Simulation summary

Calculations on Zn_Si-Ga_Si in Si (charge 0, spin 1/2, about Cs symmetry, nucleus: Si with 4 Si at 2.35 to 2.36 Å, 3.8 Å from the atom with the most spin, mean of 2 alike) with hybrid DFT (HSE06) (remark: probably depends on the cell's size) yield a net spin on the atom (in its Voronoi cell) of 0.026 electrons, a net s spin on the atom (in its PAW sphere) of 0.001 electrons, a net p spin on the atom (in its PAW sphere) of 0.011 electrons and a net d spin on the atom (in its PAW sphere) of 0.001 electrons.